HSE06+D3 gives As₄Se₃SBr₄ [Cm, monoclinic] an energy of mixing from AsSBr and AsSeBr in the P21/m structure of -1.200 meV/atom. DFT (PBEsol) gives As2SeSBr2 [Pm] (remark: doubtful: it includes the strain energy of another functional's geometry) an energy of mixing from AsSBr and AsSeBr in the P21/m structure of 1.761 meV/atom.